| compound | system | method | remark | energy of the unreacted molecule adjacent to the bond vs. the isolated molecule and guest-free glass [eV] |
|---|---|---|---|---|
| a-Ta3N5 | reaction Ta-N + NH3 → Ta-NH2 + H-N of one molecule with one Ta-N bond, for a single typical 2.06 Å bond, target Ta 5-fold coordinated by N, leaving N 4-fold by Ta at 100°, 112° and 134° to the bond | PBE0-D3(BJ) on r2SCAN+rVV10 geometries | not checked against measurements; a learned potential made the glass; other bonds change too; the search is unsure in glasses with a metal | 0.53 |
| low-density a-SiO2 | reaction Si-O + H2 → Si-H + H-O of one molecule with one Si-O bond, one site chosen for a low-lying TS, d(Si–O) = 1.63 Å, ∠Si–O–Si = 125°, 4 O on the attacked Si, 2 Si on the leaving O | PBE0-D3(BJ) on r2SCAN+rVV10 geometries | not checked against measurements; the glass is a bond-switching model | -0.12 |